Calculated properties

MnCrSi4 (P6_222) was studied in r2SCAN, where its heat of formation equals -0.2 eV atom⁻¹.